[r²SCAN] Ca₂Pt₃As (space group #166): minimum platinum–arsenic bond distance d_min = 2.64 Å, minimum calcium–platinum bond distance d_min = 3.07 Å
[r2SCAN+rVV10] MoO2Br2 (space group Pmm2): minimum molybdenum–oxygen bond distance d_min = 1.70 Å, minimum molybdenum–bromine bond distance d_min = 2.47 Å
[r²SCAN] BaCaPt2Sn4 (space group Amm2): minimum platinum–tin bond distance d_min = 2.75 Å, minimum barium–platinum bond distance d_min = 3.27 Å, minimum calcium–platinum bond distance d_min = 3.27 Å
[r2SCAN+rVV10] C₄H₆B₁₂Cs₂I₁₂N₂ (space group #12): minimum carbon–hydrogen bond distance d_min = 1.09 Å, minimum carbon–nitrogen bond distance d_min = 1.15 Å, d_NN(B–B) = 1.78 Å, minimum boron–iodine bond distance d_min = 2.17 Å, minimum cesium–nitrogen bond distance d_min = 3.17 Å
[r2SCAN+rVV10] La₃GeI₃ (space group #214): minimum lanthanum–germanium bond distance d_min = 2.99 Å, minimum lanthanum–iodine bond distance d_min = 3.31 Å
[r²SCAN] La₂Ni₃RhSi₄ (space group #115): minimum nickel–silicon bond distance d_min = 2.36 Å, minimum rhodium–silicon bond distance d_min = 2.40 Å, minimum lanthanum–nickel bond distance d_min = 3.12 Å
[r2SCAN+rVV10] Cs3TlTh2Te6 (space group C2/m): minimum thorium–tellurium bond distance d_min = 2.97 Å, minimum thallium–tellurium bond distance d_min = 3.41 Å, minimum cesium–tellurium bond distance d_min = 3.69 Å
[r²SCAN] SnSi2As4 (space group P-42m): minimum silicon–arsenic bond distance d_min = 2.41 Å, minimum tin–arsenic bond distance d_min = 2.62 Å
[r²SCAN] SrNbIr (space group #129): minimum niobium–iridium bond distance d_min = 2.57 Å, minimum strontium–niobium bond distance d_min = 3.46 Å
[r2SCAN+rVV10] LaPtTe (space group C2/m): d_NN(Pt–Pt) = 2.65 Å, minimum platinum–tellurium bond distance d_min = 2.71 Å, minimum lanthanum–platinum bond distance d_min = 3.13 Å
[r²SCAN] AgCrTiS4 (space group P2/m): minimum chromium–sulfur bond distance d_min = 2.42 Å, minimum titanium–sulfur bond distance d_min = 2.42 Å, minimum silver–sulfur bond distance d_min = 2.63 Å
[r2SCAN+rVV10] C₂₀H₁₂CuN₂O₄ (space group #15): minimum hydrogen–carbon bond distance d_min = 1.08 Å, minimum carbon–oxygen bond distance d_min = 1.24 Å, minimum nitrogen–carbon bond distance d_min = 1.32 Å, d_NN(C–C) = 1.37 Å, minimum copper–oxygen bond distance d_min = 1.94 Å
[r²SCAN] SrCoGa₃ (space group #194): minimum cobalt–gallium bond distance d_min = 2.26 Å, minimum strontium–gallium bond distance d_min = 3.15 Å
[r²SCAN] LaNiRuGa₂ (space group #119): minimum nickel–gallium bond distance d_min = 2.42 Å, minimum ruthenium–gallium bond distance d_min = 2.42 Å, minimum lanthanum–gallium bond distance d_min = 3.29 Å
[r²SCAN] MnPt₂Cu₃ (space group #70): d_NN(Cu–Cu) = 2.55 Å, minimum platinum–copper bond distance d_min = 2.62 Å, minimum manganese–platinum bond distance d_min = 2.63 Å
[r²SCAN] ScWC₂ (space group #194): minimum tungsten–carbon bond distance d_min = 2.18 Å, minimum scandium–carbon bond distance d_min = 2.28 Å
[r²SCAN] Y₆NiAl₂ (space group #189): minimum yttrium–nickel bond distance d_min = 2.80 Å, minimum yttrium–aluminum bond distance d_min = 3.21 Å
[r²SCAN] Fr₂RbLuF₆ (space group #225): minimum lutetium–fluorine bond distance d_min = 2.13 Å, minimum rubidium–fluorine bond distance d_min = 2.69 Å, minimum francium–fluorine bond distance d_min = 3.42 Å
[r²SCAN] Ni₃Cu₃Zn₂ (space group #47): minimum nickel–zinc bond distance d_min = 2.47 Å, minimum nickel–copper bond distance d_min = 2.48 Å, d_NN(Cu–Cu) = 2.50 Å
[r2SCAN+U] Fe3V2P6O24Te (space group P1): minimum phosphorus–oxygen bond distance d_min = 1.51 Å, minimum iron–oxygen bond distance d_min = 1.92 Å, minimum vanadium–oxygen bond distance d_min = 2.06 Å, minimum oxygen–tellurium bond distance d_min = 2.11 Å
[r2SCAN+U] CoBPO₄(OH)₂ (space group #152): minimum hydrogen–oxygen bond distance d_min = 0.97 Å, minimum boron–oxygen bond distance d_min = 1.45 Å, minimum phosphorus–oxygen bond distance d_min = 1.52 Å, minimum cobalt–oxygen bond distance d_min = 2.07 Å
[r²SCAN] Ac₃TaO₇ (space group #63): minimum tantalum–oxygen bond distance d_min = 2.00 Å, minimum actinium–oxygen bond distance d_min = 2.42 Å
[r²SCAN] BaAgAl₂ (space group #166): minimum silver–aluminum bond distance d_min = 2.65 Å, minimum barium–aluminum bond distance d_min = 3.62 Å
[r²SCAN] MoFe₁₄Si (space group #65): d_NN(Fe–Fe) = 2.45 Å, minimum iron–silicon bond distance d_min = 2.49 Å, minimum molybdenum–iron bond distance d_min = 2.49 Å